| Crystal | Symmetry | System | Theory | Result |
|---|---|---|---|---|
| Hg2Zn5S6Te | R3m, No. 160 | neutral V_S (site 5 of 6), 42-atom simulation cell | r2SCAN+D3(BJ) | calculated E_gap (HOMO-LUMO) 0.145 eV |
| KCuSe | P63/mmc | neutral Se vacancy, 24-atom cell | AM05 | calculated E_gap (HOMO-LUMO) 0.156 eV |
| U4CoPt3Sn2 | Amm2, No. 38 | - | GGA-PBEsol | density of electronic states g(E) within roughly 0.4 eV on either side of the Fermi level 2.272 states/eV per atom; spin polarization near the Fermi level 65.22 %; highest spin moment of any atom 1.540 Bohr magnetons |
| (11-20) In2AlN3 surface | P-3m1, No. 164 | film 7.9 angstroms in thickness | HISS | calculated minimum direct band gap 0.416 eV |